DFT results

## TiPt2S2Se4 (P-3m1), +2% biaxial strain in the (0001) plane, other dimensions held
LAK results
electronic DOS in a window of about ±0.2 eV centered on the Fermi energy: 0.275 states/eV per atom

## HfRhCoGa (#216)
AM05 results
magnetic moment: 0.20 μB/atom

## CaTiIrAl (P4222)
DFT (PBEsol) results
calculated band gap: 0.00 eV

## Sc₂MnCuSi₄ (#38)
GAM results
remark: doubtful: it includes the strain energy of another functional's geometry
E_f: -0.56 eV per atom

## TiMoCo₆ (#187), (0001) in-plane biaxial strain of -3%
EAM (force field) results
E_strain: 23.61 meV per atom
avg. in-plane stress (+ = tension): -11.00 GPa

## Fe₂PdPtTe₈ (#12)
DFT-LDA results
electronic DOS in a window of about ±0.4 eV centered on the Fermi energy: 0.739 states/eV per atom
electron spin polarization in an energy window around EF: -22.09 %
maximum site-projected spin moment: 0.515 μB

## K₂Ag₂TiS₄ (#1)
DFT (PBEsol) results
remark: doubtful: the gap is so narrow that the bands may be inverted
electron effective mass m*: 6.10 mₑ

## Ga3Sb2 (R-3m)
MACE-MPA-0 (machine-learned potential) results
volume per atom: 23.3 A^3/atom